Calculated properties

## ordered NbAs₀.₂₅P₀.₇₅ in C2, +0.75% biaxial strain in the (001) plane
mBEEF results
density of states within about 0.2 eV of the Fermi level: 0.116 states/eV per atom

## Cd1 In2 Zr1 in P4/mmm
r²SCAN results
density of states within about 0.2 eV of the Fermi level: 0.295 states/eV per atom

## Sc1 Si4 Ti1 Zr4 in P4/m
r²SCAN results
density of states within about 0.2 eV of the Fermi level: 0.894 states/eV per atom

## Be3 Hg2 S3 Te2 in R3m
r²SCAN results
density of states within about 0.2 eV of the Fermi level: 0.043 states/eV per atom

## fluorite-type cobalt disilicide, -1% biaxial strain in the (001) plane
WC results
density of states within about 0.2 eV of the Fermi level: 0.342 states/eV per atom
mean Fermi velocity: 7.471 10⁵ m/s

## Co1 Ni1 Zr2 in P2₁/m, +0.5% biaxial strain in the (001) plane
HSE results
density of states within about 0.2 eV of the Fermi level: 0.621 states/eV per atom
energy relative to the unstrained cell: 0.346 meV/atom
mean in-plane stress, positive in tension: 0.875 GPa

## Ga2 N2 Ta1 Ti3 in P3m1
SG4 results
density of states within about 0.2 eV of the Fermi level: 0.459 states/eV per atom

## TiZn2Si in P4/mmm, +2% biaxial strain in the (001) plane
HSE results
density of states within about 0.2 eV of the Fermi level: 0.211 states/eV per atom
mean Fermi velocity: 8.446 10⁵ m/s
energy relative to the unstrained cell: 9.878 meV/atom
mean in-plane stress, positive in tension: 5.287 GPa